DFT results

Q: What does DFT (r2SCAN) give for Zn2Y5Se2 (space group Cmce)?
A: The Bader volume averaged over Y sites is 18.1 Å^3, the Bader volume averaged over Zn sites is 30.8 Å^3 and the Bader volume averaged over Se sites is 33.2 Å^3.

Q: What does r²SCAN+rVV10 give for Bi5Pd2Sr5 (space group C2/m)?
A: The heat of formation is -0.92 eV atom⁻¹.

Q: What does DFT (r2SCAN) give for FeNi2Ir (space group P4/mmm)?
A: The Fe 3d projected DOS at the Fermi level (states/eV per Fe atom) is 0.27, the Ni 3d projected DOS at the Fermi level (states/eV per Ni atom) is 0.43 and the Ir 5d projected DOS at the Fermi level (states/eV per Ir atom) is 0.65.

Q: What does hybrid DFT (HSE06) give for orthorhombic perovskite cesium calcium iodide?
A: The computed E_gap is 5.12 eV.